Simulation summary

With DD-PBE0, we obtain for N on O's site in amorphous InGaZnO4 (at an O site originally bonded to Ga at 1.92 Å, Zn at 2.00 Å, Ga at 2.11 Å, In at 2.25 Å) (remark: a learned potential made the glass; not checked against measurements, and a related check on crystals missed; one site in one model) a reaction energy of filling the O vacancy (negative if favourable) (from ½N2, charge 0 when empty and -1 when filled, Fermi level at the conduction band minimum) of -0.93 eV and a reaction energy of filling the O vacancy (negative if favourable) (from ½N2, charge +2 when empty and -1 when filled, Fermi level at the conduction band minimum) of -1.35 eV.